First-principles data

a-SiO2 (4.1 OH/nm²), reaction O-H* + ZrCl4 → O-ZrCl3* + HCl at a full inhibitor layer of (dimethylamino)trimethylsilane (bound by SiMe3(NMe2) + H* → SiC3H9* + C2H7N; 2.8 per nm²), 1.45 nm² cell, gas at 10 Pa; transition-state theory on HSE06-D3(BJ)//r2SCAN+rVV10 (remark: not checked against measurements; one patch of a glass that a learned potential made; the slab has a lower form; with estimated vibrations); log10 of the net rate per site in s⁻¹ at 150 °C, ignoring competing reactions -8.5; log10 of the net rate per site in s⁻¹ at 250 °C, ignoring competing reactions -7.1; log10 of the net rate per site in s⁻¹ at 350 °C, ignoring competing reactions -6.2